First-principles data

When Rb2CdF2I2 [I4/mmm] is calculated with PBEsol+D3(BJ), the cell volume per atom is 26.1 Å³/atom.
When Rb2LiTcO4 [I-4] is calculated with r2SCAN-L, the cell volume per atom is 16.6 Å³/atom.
We ran MACE-MPA-0 (machine-learned potential) on tetragonal TaRh2Al3 [No. 99] and found that its lowest zone-centre optic mode frequency (negative when imaginary) is 91.01 cm^-1.
We ran HSE06 on orthorhombic TaVW2 [No. 44] and found that its calculated E_gap is 0.00 eV.
We ran r2SCAN on monoclinic BAl3N2As2 [No. 8] and found that its mean first-shell distance at the B site is 1.586 angstrom.
We ran PBEsol on monoclinic Cs2RbTlF4 [No. 10] and found that its enthalpy of formation is -2.40 eV/atom.
We ran vdW-DF3-opt2 on hexagonal SrRhP [No. 194] and found that its enthalpy of formation is -0.95 eV/atom.
When RbLiO [P4/nmm] (on the lattice of KLiO) is calculated with B3PW91, the calculated direct band gap is 5.076 eV.
When zinc-blende aluminium phosphide (-1% biaxial strain parallel to (110)) is calculated with r2SCANh, the cell volume per atom is 20.1 Å³/atom.
When monoclinic BaNbP2O8 [No. 12] ([100] axis strained uniaxially by +2.25%) is calculated with HSE06, the cell volume per atom is 15.0 Å³/atom.
When tetragonal BaSr2Y [No. 123] is calculated with r2SCAN, the lowest zone-centre optic mode frequency (negative when imaginary) is 47.85 cm^-1.
We ran HSE06 on monoclinic CsAuSe3 [No. 15] (shear strain of +3.6% between the [001] and [010] directions) and found that its calculated direct band gap is 1.810 eV.